{"formula": "alpha-quartz silica", "sg": "P3221", "case": "phosphorus–vacancy defect pair (P_{Si}–Vac_{O}), defect charge -1, C1 point symmetry", "xc": "RPBE at r2SCAN's lattice", "⟨d(P–O)⟩ over 2 O neighbors of the defect P [angstrom]": 1.691}